First-principles data

VTlK2Se4 (001) surface (space group I-42m, no. 121), 19.1-Å-thick slab | DFT-r2SCAN | mean distance to the nearest neighbour 2.612 Å | distance between the film's outermost nuclei 18.20 Å | shortest distance between two atoms 2.243 Å
CaSr2Ba8 (space group P-1, no. 2), neutral Sr vacancy, 33 atoms/cell | DFT-r2SCAN | mean outward shift of the defect site's first shell of neighbours -0.178 Å | largest shift of a host atom 0.297 Å
Fe6Co (space group R-3m), neutral C interstitial, 28-atom cell | HSE03 | density of states within about 0.4 eV of the Fermi level 0.364 states/eV per atom | spin polarisation near the Fermi level -43.38 % | net spin moment of the cell 72.02 μB | largest spin moment on one atom 3.044 μB
Ru4WTi3 (11-20) surface (space group R-3m, no. 166), 8.6-Å-thick slab | DFT-HSE06 | work function 4.7 eV
InRh4Mg5 (110) surface (space group P4/mmm, no. 123), 6.6-Å-thick slab | DFT-HSE06 | work function 4.3 eV
Ir3Ba2O9 (space group I23, no. 197) | SevenNet-0 (machine-learned potential) | energy of formation -1.5 eV per atom
ordered Mg0.2Zn0.8Se0.8Te0.2 (010) surface (space group Imm2, no. 44), 8.2-Å-thick slab | DFT-r2SCAN | electron affinity 3.5 eV
AlCoF6 (space group R-3, no. 148) | DFT-HSE06 | net moment 0.5 μB per atom
Ga3N2P (10-10) surface (space group P31m, no. 157), 10.2-Å-thick slab | DFT-HSE06 | computed band gap 2.2 eV
BiAu3Ca2 (space group P6/mmm, no. 191), substitutional Ti on the Ca site (next to 12 Au and 2 Ca), 1-in-12 replacement | DFT-r2SCAN | substitution energy 2.0 eV
Mg3Si2 (100) surface (space group P43212, no. 96), 7.8-Å-thick slab | PET-MAD-S 1.6 (machine-learned potential) | surface energy 0.7 J/m²
BaRuIrGe2 (space group I-4m2), (100) surface, 4.3 Å film | PBEsol+DMFT | largest lasting moment of a d shell in the paramagnet 0.314 μB | largest instantaneous moment of a d shell 1.485 μB | mass enhancement of the quasiparticles 1.208
InPd3 (0001) surface (space group P63/mmc, no. 194), 11.3-Å-thick slab | rev-vdW-DF2 | work function 5.1 eV
V2MgO4 (space group Imma, no. 74), substitutional Se on the O site (next to 2 Mg and 2 V), 1-in-16 replacement | r2SCAN+D3(BJ) | density of states within about 0.4 eV of the Fermi level 0.241 states/eV per atom | spin polarisation near the Fermi level 99.99 % | net spin moment of the cell 16 μB | largest spin moment on one atom 1.795 μB
Ni2Cr (001) surface (space group I4/mmm, no. 139), 5.3-Å-thick slab | HISS (remark: doubtful: it includes the strain energy of another functional's geometry) | surface energy 2.1 J/m²
TiHf2GeO8 (space group P2/m, no. 10), neutral O vacancy (next to 2 Hf and 1 Ti), 24 atoms/cell | DFT-HSE06 | computed widest gap near the Fermi level 2.524 eV | computed gap between filled and empty levels 1.168 eV